{"formula": "AlFeHfPd", "sg": "F-43m, no. 216", "xc": "DFT-r2SCAN", "ε_2^inter(0.5 eV)": 77, "ε_2^inter(0.75 eV)": 45, "ε_2^inter(1 eV)": 31, "ε_2^inter(1.25 eV)": 24, "ε_2^inter(1.5 eV)": 20, "ε_2^inter(2 eV)": 15}
{"formula": "AgIn3Pd4Sr2", "sg": "P-4m2, no. 115", "xc": "DFT-r2SCAN", "ε_2^inter(3 eV)": 6.0, "ε_2^inter(5 eV)": 3.6}
{"formula": "PdZnZr6", "sg": "I4/mmm, no. 139", "xc": "DFT-r2SCAN", "ε_2^inter(3 eV)": 12, "ε_2^inter(5 eV)": 9.5}
{"formula": "As3Ti4", "sg": "I-43d, no. 220", "xc": "DFT-r2SCAN", "ε_2^inter(0.5 eV)": 61, "ε_2^inter(0.75 eV)": 52, "ε_2^inter(1 eV)": 36, "ε_2^inter(1.25 eV)": 32, "ε_2^inter(1.5 eV)": 28, "ε_2^inter(2 eV)": 13}
{"formula": "Ca2CuIn6Sn2", "sg": "P4/mmm, no. 123", "xc": "DFT-r2SCAN", "ε_2^inter(3 eV)": 7.4, "ε_2^inter(5 eV)": 4.1}
{"formula": "CuY6Zn5", "sg": "Immm, no. 71", "xc": "DFT-r2SCAN", "ε_2^inter(3 eV)": 12, "ε_2^inter(5 eV)": 4.8}
{"formula": "Y4MgRu2Zn", "sg": "R-3m", "xc": "DFT-r2SCAN", "ε_2^inter(0.5 eV)": 61, "ε_2^inter(0.75 eV)": 38, "ε_2^inter(1 eV)": 18, "ε_2^inter(1.25 eV)": 18, "ε_2^inter(1.5 eV)": 16, "ε_2^inter(2 eV)": 14}
{"formula": "Mn2Co3Zn3", "sg": "Pmmm", "xc": "DFT-r2SCAN", "ε_2^inter(3 eV)": 13, "ε_2^inter(5 eV)": 6.3}
{"formula": "AgAuGe2La", "sg": "I-4m2, no. 119", "xc": "DFT-r2SCAN", "ε_2^inter(0.5 eV)": 13, "ε_2^inter(0.75 eV)": 48, "ε_2^inter(1 eV)": 35, "ε_2^inter(1.25 eV)": 22, "ε_2^inter(1.5 eV)": 17, "ε_2^inter(2 eV)": 15}
{"formula": "BGaMo", "sg": "Cmcm, no. 63", "xc": "DFT-r2SCAN", "ε_2^inter(3 eV)": 24, "ε_2^inter(5 eV)": 19}
{"formula": "InNi2P", "sg": "Pmmn, no. 59", "xc": "DFT-r2SCAN", "ε_2^inter(0.5 eV)": 41, "ε_2^inter(0.75 eV)": 46, "ε_2^inter(1 eV)": 32, "ε_2^inter(1.25 eV)": 20, "ε_2^inter(1.5 eV)": 18, "ε_2^inter(2 eV)": 20}
{"formula": "LaNi8Sc3", "sg": "P3m1, no. 156", "xc": "DFT-r2SCAN", "ε_2^inter(0.5 eV)": 93, "ε_2^inter(0.75 eV)": 64, "ε_2^inter(1 eV)": 48, "ε_2^inter(1.25 eV)": 41, "ε_2^inter(1.5 eV)": 34, "ε_2^inter(2 eV)": 25}
{"formula": "Ag4GeP10", "sg": "R3m, no. 160", "xc": "DFT-r2SCAN", "ε_2^inter(3 eV)": 10, "ε_2^inter(5 eV)": 13}
{"formula": "La4Te3Zn", "sg": "Cmmm, no. 65", "xc": "r2SCAN+rVV10", "ε_2^inter(3 eV)": 5.8, "ε_2^inter(5 eV)": 6.9}
{"formula": "AsAu3Cs4", "sg": "Pmm2, no. 25", "xc": "DFT-r2SCAN", "ε_2^inter(0.5 eV)": 0.03, "ε_2^inter(0.75 eV)": 0.27, "ε_2^inter(1 eV)": 0.90, "ε_2^inter(1.25 eV)": 1.1, "ε_2^inter(1.5 eV)": 7.5, "ε_2^inter(2 eV)": 8.0}
{"formula": "Ca2GePt3Si4", "sg": "P-4m2, no. 115", "xc": "DFT-r2SCAN", "ε_2^inter(3 eV)": 9.0, "ε_2^inter(5 eV)": 7.6}
{"formula": "Au2Yb", "sg": "I4/mmm, no. 139", "xc": "DFT-r2SCAN", "ε_2^inter(0.5 eV)": 48, "ε_2^inter(0.75 eV)": 21, "ε_2^inter(1 eV)": 18, "ε_2^inter(1.25 eV)": 17, "ε_2^inter(1.5 eV)": 21, "ε_2^inter(2 eV)": 15}
{"formula": "Ag3AlZn3", "sg": "P6_3/m, no. 176", "xc": "DFT-r2SCAN", "ε_2^inter(0.5 eV)": 69, "ε_2^inter(0.75 eV)": 21, "ε_2^inter(1 eV)": 11, "ε_2^inter(1.25 eV)": 7.7, "ε_2^inter(1.5 eV)": 7.0, "ε_2^inter(2 eV)": 17}
{"formula": "Ba2La3Si7", "sg": "P-62m", "xc": "DFT-r2SCAN", "ε_2^inter(0.5 eV)": 44, "ε_2^inter(0.75 eV)": 29, "ε_2^inter(1 eV)": 23, "ε_2^inter(1.25 eV)": 18, "ε_2^inter(1.5 eV)": 14, "ε_2^inter(2 eV)": 19}
{"formula": "Ga4Yb", "sg": "C2/m, no. 12", "xc": "DFT-r2SCAN", "ε_2^inter(3 eV)": 27, "ε_2^inter(5 eV)": 5.8}
{"formula": "AlCaNi", "sg": "Pbcm, no. 57", "xc": "DFT-r2SCAN", "ε_2^inter(3 eV)": 8.6, "ε_2^inter(5 eV)": 4.8}
{"formula": "CuInYZn", "sg": "F-43m, no. 216", "xc": "DFT-r2SCAN", "ε_2^inter(3 eV)": 13, "ε_2^inter(5 eV)": 8.5}
{"formula": "HfZr2", "sg": "Cmcm, no. 63", "xc": "DFT-r2SCAN", "ε_2^inter(0.5 eV)": 32, "ε_2^inter(0.75 eV)": 50, "ε_2^inter(1 eV)": 43, "ε_2^inter(1.25 eV)": 34, "ε_2^inter(1.5 eV)": 36, "ε_2^inter(2 eV)": 28}
{"formula": "Al2AuPd8", "sg": "C2/m, no. 12", "xc": "DFT-r2SCAN", "ε_2^inter(3 eV)": 10, "ε_2^inter(5 eV)": 5.0}
{"formula": "Sr2RhCu6Zn", "sg": "C2/m", "xc": "DFT-r2SCAN", "ε_2^inter(3 eV)": 9.1, "ε_2^inter(5 eV)": 4.2}
{"formula": "LaPd4Sn2Sr", "sg": "P-6m2, no. 187", "xc": "DFT-r2SCAN", "ε_2^inter(3 eV)": 7.5, "ε_2^inter(5 eV)": 5.9}
{"formula": "CaIn8", "sg": "I4/mmm", "xc": "DFT-r2SCAN", "ε_2^inter(0.5 eV)": 202, "ε_2^inter(0.75 eV)": 121, "ε_2^inter(1 eV)": 93, "ε_2^inter(1.25 eV)": 74, "ε_2^inter(1.5 eV)": 51, "ε_2^inter(2 eV)": 22}
{"formula": "AgBi3In12", "sg": "P4/mmm, no. 123", "xc": "DFT-r2SCAN", "ε_2^inter(0.5 eV)": 161, "ε_2^inter(0.75 eV)": 105, "ε_2^inter(1 eV)": 76, "ε_2^inter(1.25 eV)": 51, "ε_2^inter(1.5 eV)": 40, "ε_2^inter(2 eV)": 21}
{"formula": "LaN4Y2Zr", "sg": "P2/m, no. 10", "xc": "DFT-r2SCAN", "ε_2^inter(0.5 eV)": 0.09, "ε_2^inter(0.75 eV)": 0.20, "ε_2^inter(1 eV)": 2.1, "ε_2^inter(1.25 eV)": 0.62, "ε_2^inter(1.5 eV)": 0.36, "ε_2^inter(2 eV)": 0.80}
{"formula": "Fe2HfNb", "sg": "P4/mmm, no. 123", "xc": "DFT-r2SCAN", "ε_2^inter(0.5 eV)": 69, "ε_2^inter(0.75 eV)": 42, "ε_2^inter(1 eV)": 32, "ε_2^inter(1.25 eV)": 29, "ε_2^inter(1.5 eV)": 28, "ε_2^inter(2 eV)": 28}
{"formula": "hafnium phosphide", "sg": "R3m, no. 160", "xc": "DFT-r2SCAN", "ε_2^inter(3 eV)": 13, "ε_2^inter(5 eV)": 10}
{"formula": "Al2Au3Hf2Ni", "sg": "P3m1, no. 156", "xc": "DFT-r2SCAN", "ε_2^inter(0.5 eV)": 40, "ε_2^inter(0.75 eV)": 20, "ε_2^inter(1 eV)": 23, "ε_2^inter(1.25 eV)": 20, "ε_2^inter(1.5 eV)": 21, "ε_2^inter(2 eV)": 16}